DFT results

formula & space group & functional & V/N [Å³/atom] \\
\hline
Sc$_{4}$AgNi$_{2}$Mg & R$\bar{3}$m & GGA-PBEsol & 17.8 \\